Computed values

Mg5Ta3N8 [R-3m] by r²SCAN → permittivity at 633 nm (ε1) 5.8, permittivity at 633 nm (ε2) 0.78
Y2PtGa [P4/mmm] by r²SCAN → permittivity at 633 nm (ε1) -7.5, permittivity at 633 nm (ε2) 15
ScHf2Pt2 [P4/mbm] by r²SCAN → permittivity at 633 nm (ε1) -4.1, permittivity at 633 nm (ε2) 20
MoNiPd [Imm2] by r²SCAN → permittivity at 633 nm (ε1) 5.4, permittivity at 633 nm (ε2) 35
Hf4Ni4Si7 [I4/mmm] by r²SCAN → permittivity at 633 nm (ε1) 3.6, permittivity at 633 nm (ε2) 19
NiAu2Zn [P4mm] by r²SCAN → permittivity at 633 nm (ε1) -7.3, permittivity at 633 nm (ε2) 15
CsIr2Sb2 [I4/mmm] by r2SCAN+rVV10 → permittivity at 633 nm (ε1) 9.5, permittivity at 633 nm (ε2) 13
Sc3ZrN3 [I-43m] by r²SCAN → permittivity at 633 nm (ε1) -0.43, permittivity at 633 nm (ε2) 8.6
Ba3Pd7B2 [R-3m] by r²SCAN → permittivity at 633 nm (ε1) 3.7, permittivity at 633 nm (ε2) 15
Ni3Zn2Ge [Cmmm] by r²SCAN → permittivity at 633 nm (ε1) -3.5, permittivity at 633 nm (ε2) 12
Sr2MnPtO6 [I4/m] by r2SCAN+U → permittivity at 633 nm (ε1) 3.0, permittivity at 633 nm (ε2) 5.5
SrRh2GeP [I4mm] by r²SCAN → permittivity at 633 nm (ε1) 0.25, permittivity at 633 nm (ε2) 16